[PBEsol ΔSCF on r2SCAN+rVV10 geometries] bare Cu2O(111), C atom (bonded to O and 2 C) of intact adsorbed hexafluoroacetylacetone (enol), coverage 0.81 per nm² (remark: its lab check passed, but had no case like this; another termination may be more stable; the surface is metastable, as it has a lower form; includes a rearrangement of the slab; at best metastable, as a reacted form is lower; less sure, as electrons probably drifted into a level that the hole pulls down): EB(C 1s) (adsorbate-free surface E_vac = 0, calibrated to one experimental line) = 291.45 eV
[PBEsol ΔSCF on r2SCAN+rVV10 geometries] pristine monoclinic HfO2(-111), C atom (bonded to 3 H and C; 3.8 Å above the adsorbate-free surface's top heavy atom; one of 2 alike) of intact adsorbed SiH3(NiPr2), θ = 0.76 nm⁻² (remark: its lab check passed, but had no case like this; at best metastable, as a reacted form is lower): EB(C 1s) (adsorbate-free surface E_vac = 0, calibrated to one experimental line) = 289.72 eV
[PBEsol ΔSCF on r2SCAN+rVV10 geometries] bare Ge(100) p(2×2) surface with tilted dimers, C atom (bonded to 3 H and Si; one of 6 alike) of intact adsorbed SiMe3(NHSiMe3), θ = 0.78 nm⁻² (remark: its lab check passed, but had no case like this): EB(C 1s) (adsorbate-free surface E_vac = 0, calibrated to one experimental line) = 289.43 eV
[r2SCAN ΔSCF on r2SCAN+rVV10 geometries] bare Ru(0001), C atom (bonded to H and 2 C) of intact adsorbed Pt(MeCp)Me3, coverage 0.99 per nm² (remark: its lab check passed, but had no case like this; partly dissociated, with a bond stretched by over 18%; at best metastable, as a reacted form is lower): C 1s binding energy (referenced to the Fermi level, calibrated to one measured line) = 283.55 eV
[HSE06 ΔSCF on r2SCAN+rVV10 geometries] amorphous SiO2 with 4.1 OH per nm², C atom (in C4H10AlO; bonded to H, O and 2 C) of the adsorbed product of the step O-H* + AlMe2(OiPr) → O-AlMe(OiPr)* + CH4, coverage 0.69 per nm² (remark: its lab check passed, but had no case like this; one small patch, and a learned potential made the glass; the surface is metastable, as it has a lower form; the product may have lower forms): EB(C 1s) (adsorbate-free surface E_vac = 0, calibrated to one experimental line) = 291.99 eV
[PBEsol ΔSCF on r2SCAN+rVV10 geometries] bare AlN(10-10) surface, C atom (bonded to 2 H, N and C; C-N 1.45 Å, C-C 1.53 Å; one of 3 alike) of intact adsorbed Hf(NEtMe)4, θ = 0.59 nm⁻² (remark: its lab check passed, but had no case like this; partly dissociated, with a bond stretched by over 18%; at best metastable, as a reacted form is lower): EB(C 1s) (adsorbate-free surface E_vac = 0, calibrated to one experimental line) = 291.01 eV
[HSE06 ΔSCF on r2SCAN+rVV10 geometries] ZrO2(-111) (monoclinic, hydroxylated, 2.3 terminal OH + 2.3 bridging OH + 2.3 H2O per nm²), C atom (in C9H24HfN3; bonded to 2 H, N and C; one of 3 alike) of the adsorbed product of the step O-H* + Hf(NEtMe)4 → O-Hf(NEtMe)3* + HNEtMe, θ = 0.75 nm⁻² (remark: its lab check passed, but had no case like this; the product may have lower forms): EB(C 1s) (adsorbate-free surface E_vac = 0, calibrated to one experimental line) = 290.04 eV
[PBEsol ΔSCF on r2SCAN+rVV10 geometries] OH-terminated amorphous Al2O3 (7.2 OH nm⁻²), C atom (bonded to 3 H and C; one of 12 alike) of intact adsorbed Hf(OtBu)4, θ = 0.45 nm⁻² (remark: its lab check passed, but had no case like this; one small patch, and a learned potential made the glass; the surface is metastable, as it has a lower form; partly dissociated, with a bond stretched by over 18%; a bond of the surface opens): EB(C 1s) (adsorbate-free surface E_vac = 0, calibrated to one experimental line) = 289.51 eV
[RPBE ΔSCF on r2SCAN+rVV10 geometries] bare W(110), C atom (in C4H10AlO; bonded to H, O and 2 C) of the adsorbed product of the step AlMe2(OiPr) → AlMe(OiPr)* + Me*, coverage 0.88 per nm² (remark: its lab check passed, but had no case like this; the product may have lower forms): C 1s binding energy (referenced to the Fermi level, calibrated to one measured line) = 286.25 eV
[PBEsol ΔSCF on r2SCAN+rVV10 geometries] O-terminated TiN(111) (1 ML of O on the sites of the next N layer, with H on one third of the O atoms), C atom (in C12H35HfN4; bonded to 3 H and C; one of 4 alike) of reacted Hf(NEtMe)4 (turned into C12H35HfN4 (with H3 from the slab, on O)), θ = 0.62 nm⁻² (remark: its lab check passed, but had no case like this; an idealized termination; other products may be lower; the hole is probably overscreened in this small cell): C 1s binding energy (referenced to the Fermi level, calibrated to one measured line) = 286.28 eV
[PBEsol ΔSCF on r2SCAN+rVV10 geometries] clean anatase TiO2(101), C atom (bonded to N and 2 C; C-N 1.35 Å, C-C 1.40 to 1.41 Å) of intact adsorbed benzotriazole, θ = 0.86 nm⁻² (remark: its lab check passed, but had no case like this): EB(C 1s) (adsorbate-free surface E_vac = 0, calibrated to one experimental line) = 291.50 eV
[PBEsol ΔSCF on r2SCAN+rVV10 geometries] hydroxylated wurtzite ZnO(0001) (5.6 bridging OH/nm²), C atom (bonded to 3 F and C; one of 2 alike) of intact adsorbed hexafluoroacetylacetone (enol), θ = 0.92 nm⁻² (remark: its lab check passed, but had no case like this; the slab has an unscreened polarization field; the slab's own field lowers the top's lines by roughly 0.2 eV against the substrate's; a bond of the surface opens): EB(C 1s) (adsorbate-free surface E_vac = 0, calibrated to one experimental line) = 294.99 eV
[r2SCAN ΔSCF on r2SCAN+rVV10 geometries] bare β-Si3N4(0001), C atom (bonded to 3 C) of intact adsorbed Pt(MeCp)Me3, coverage 0.67 per nm² (remark: its lab check passed, but had no case like this; the surface is metastable, as it has a lower form; partly dissociated, with a bond stretched by over 18%; at best metastable, as a reacted form is lower): EB(C 1s) (adsorbate-free surface E_vac = 0, calibrated to one experimental line) = 290.61 eV